Computed values

formula & case & method & remark & relative phase energy E − E(rutile) [meV per formula unit] \\
\hline
α-PbO2-type TiO2 with 1 Y for Ti and 1 V for Ti in 16 formula units & lowest arrangement found, stress-free & r2SCAN+rVV10 & this method missed its lab check; the rutile cell can't hold a distortion that may lower it; these methods wrongly put other TiO2 phases below rutile; the α-PbO2-type cell's phonons weren't tested & -44.4 \\
Ti-site co-substituted α-PbO₂-type TiO₂ (2 Ga + 1 Mo, 16-f.u. cell) & energetically preferred among sampled configurations, mechanically free & LDA & the same calculation in r2SCAN+rVV10 missed its lab check; these methods wrongly put other TiO2 phases below rutile; the α-PbO2-type cell's phonons weren't tested & -22.7 \\
anatase-phase TiO₂ with 1 Ti replaced by P and 1 O replaced by N in a cell of 16 formula units & energetically preferred among sampled configurations, mechanically free & LDA & the same calculation in r2SCAN+rVV10 missed its lab check; the rutile cell is partly reconstructed; the rutile cell can't hold a distortion that may lower it; these methods wrongly put other TiO2 phases below rutile & -46.5 \\